Computed values

Q: What does DFT (r2SCAN) give for tungsten on the calcium site in calcium fluoride (No. 225)?
A: The closest tungsten–fluorine distance, charge state +4 is 1.90 Å, the Δr(W) from the lattice site, q = +4 is 0.03 Å, the closest tungsten–fluorine distance, charge state +3 is 1.99 Å, the Δr(W) from the lattice site, q = +3 is 0.03 Å, the closest tungsten–fluorine distance, charge state +2 is 2.10 Å and the Δr(W) from the lattice site, q = +2 is 0.00 Å.